## the reaction SiCl2I2* → SiClI2* + Cl* on Si-terminated Mo3Si(110)
r2SCAN+rVV10//rev-vdW-DF2 results
remark: not checked against measurements
energy change of the surface reaction, each species adsorbed on its own: -0.34 eV

## methyl-functionalized amorphous SiO2 (model of SiOCH) with 2.8 Si-CH3/nm² and 1.4 OH/nm², p-toluidine adsorbed, 1.45 nm² cell
r2SCAN+rVV10 results
remark: one patch of a glass that a learned potential made; the slab may have a lower form
shortest adsorbate–surface N–H distance (N of the adsorbate, H of the surface): 1.91 Å
shortest adsorbate–surface H–O distance (H of the adsorbate, O of the surface): 2.29 Å
net Bader charge on the adsorbed molecule: 0.06 e

## adsorbed SiCH3 on Co/Si-terminated CoSi(100)
rev-vdW-DF2 results
remark: this method missed its lab check
formation energy relative to CH4(g), SiH4(g) and H2(g): -0.34 eV

## amorphous InGaZnO4 (cooled at 270 K/ps), In atom (bonded to 5 O; 3.05 Å from the defect) at interstitial H (charge +1; as a hydroxyl; nearest metals In at 2.7 Å, Zn at 2.8 Å, In at 2.8 Å, In at 3.1 Å and In at 3.1 Å)
DFT-r2SCAN results
remark: such values missed their lab check, which had only other elements; a learned potential made the glass; includes a lasting rearrangement of the glass
¹¹⁵In NMR quadrupolar coupling parameter C_Q: -260 MHz
electric field gradient asymmetry parameter: 0.56

## aqueous cleavage of the Si-O bond of SiF3-OSi(OH)3 (a cluster model of SiO2) by water (helped by NH4⁺), 3 further explicit waters, etchant at 1 mol/L, associative path
ωB97M-V/C-PCM//B3LYP-D4 results
remark: this method missed its lab check
Int3 adduct free energy vs. free reactants (25 °C): 37.7 kJ mol⁻¹
free energy of the Si–O bond-breaking transition state TS4 relative to the isolated reactants at 25 °C: 48.6 kJ mol⁻¹
relative Gibbs energy of the post-reaction complex (25 °C, separated reactants as zero): 38.0 kJ mol⁻¹

## gaseous PdBr2⁺, doublet, rearranged, cation of: palladium dibromide
ωB97X-D3(BJ) results
harmonic vibrational wavenumber (mode 1 of 3, in increasing order): 82 cm-1
harmonic vibrational wavenumber (mode 2 of 3, in increasing order): 153 cm-1
harmonic vibrational wavenumber (mode 3 of 3, in increasing order): 337 cm-1

## β-Si3N4(0001) with 6.0 NH2 and 6.0 NH per nm², C atom (in C6H16HfN2; bonded to 3 H and C; one of 2 alike) of the adsorbed product of the step N-H* + N-Hf(NEtMe)3* → (N)2Hf(NEtMe)2* + HNEtMe (earlier: Hf(NEtMe)4 binds at N-H and loses NEtMe as HNEtMe), coverage 0.67 per nm²
PBEsol ΔSCF on r2SCAN+rVV10 geometries results
remark: its lab check passed, but had no case like this; the product may have lower forms
BE(C 1s) relative to E_vac of the surface prior to adsorption (single-line experimental calibration): 288.92 eV

## single Mo adatom on suspended graphene with a six-atom vacancy formed by removing one hexagonal ring, where it lands
r2SCAN+rVV10 results
remark: the spin state depends on the k-mesh
Hirshfeld spin population of Mo, N↑ − N↓: 3.03 μB
spin moment of the whole cell (N↑ − N↓): 2 μB